Calculated properties

| Formula | System | Theory | Remark | O 1s core-electron binding energy shift (ΔCEBE) relative to O bound to N in an isolated N$_2$O molecule [eV] |
|---|---|---|---|---|
| Si(111), with one CH3 on each top Si atom | O atom (in N2O; bonded to N, and to Si of the surface) of reacted N2O (turned into CH3N2O (with CH3 from the slab, on Si)), coverage 0.87 per nm² | HSE06 ΔSCF on r²SCAN+rVV10 geometries | not checked against measurements; other products may be lower | -5.61 |